Calculated properties

| Formula | Case | Theory | Remark | Thermochemical threshold E_th(0 K) [eV] |
|---|---|---|---|---|
| gas-phase dissociative ionization e⁻ + IrH(chd) → Ir(chd)⁺ + H + 2 e⁻ | chd: 1,3-cyclohexadiene | CCSD(T)//ωB97X-D3(BJ) | not checked against measurements; some of this molecule's thresholds have a large triples correction | 9.84 |
| the gas-phase dissociative electron attachment e⁻ + RhCp(NCMe) → RhCp⁻ + MeCN | NCMe: acetonitrile | ωB97M-V//ωB97X-D3(BJ) | not checked against measurements | 0.81 |
| gas-phase dissociative ionization e⁻ + GeEtCl3 → GeEtCl2 + Cl⁺ + 2 e⁻ | - | CCSD(T)//ωB97X-D3(BJ) | not checked against measurements | 16.96 |
| dissociative ionization of gaseous Mn(SiH3)(CO)5 by electron impact to give Mn(CO)5 + SiH3⁺ + 2 e⁻ | - | B2GP-PLYP-D3(BJ)//ωB97X-D3(BJ) | not checked against measurements | 10.66 |
| dissociative electron capture by gaseous Mn(OH)(CO)3 to form the Mn(OH)(CO)2⁻ anion and neutral CO | - | CCSD(T)//ωB97X-D3(BJ) | not checked against measurements; some of this molecule's thresholds have a large triples correction; a ground state's spin is unsure | 0.32 |
| O2CH⁺ (rearranged structure) + TiCl3⁻ ion-pair channel of electron collisions with TiCl3(O2CH) in the gas phase | - | CCSD(T)//ωB97X-D3(BJ) | not checked against measurements; some of this molecule's thresholds have a large triples correction | 9.79 |
| gas-phase dissociative electron attachment e⁻ + AsMe2(OiPr) → AsMe(OiPr)⁻ + CH3 | - | PBE0-D3(BJ)//ωB97X-D3(BJ) | not checked against measurements | 1.94 |
| gas-phase ion-pair formation e⁻ + MnCp(CO)(CNMe) → MnCp(CO)⁺ + CNMe⁻ (as loosely held pieces) + e⁻ | CNMe: methyl isocyanide | ωB97M-V//ωB97X-D3(BJ) | not checked against measurements; a ground state's spin is unsure | 7.38 |